Simulation summary

- Ag₂MgSiTe₄ (space group I4̄2m): derived from AMSET without the carriers' screening of phonons (r2SCAN's bands fitted to HSE06's, with spin-orbit coupling), and from the phonons' Boltzmann equation (r2SCAN) maximum n-type thermoelectric figure of merit at 600 K (κL scaled from 300 K) 0.536
- RbAgHfTe3 (space group P21/m): derived from AMSET without the carriers' screening of phonons (r2SCAN's bands fitted to HSE06's, with spin-orbit coupling), and from the phonons' Boltzmann equation (r2SCAN+rVV10) maximum n-type thermoelectric figure of merit at 600 K (κL scaled from 300 K) 0.424